Calculations on CaPbF4 (space group No. 123) with HSE06 hybrid DFT (remark: doubtful: it includes the strain energy of another functional's geometry) yield an enthalpy of mixing ΔH_mix from the Fm-3m end members CaF2 and PbF2 of 20.64 meV/atom.